Calculated properties

ωB97X-D3(BJ) gives gaseous WHEt5 (name: pentaethylhydridotungsten) a ∠(C–W–H)_max of 139 °.